Computed values

* (101) Co₂AgO₄ surface (P2/m, monoclinic): RPBE RPBE adsorption energy of O 2.51 eV, RPBE adsorption energy of Cl 0.35 eV, DFT-RPBE ΔΔE_ads(O − Cl) 2.16 eV
* (114) Al₅Ag₂Ti surface (I4/mmm, tetragonal): r²SCAN ΔE_F* (r2SCAN) -1.52 eV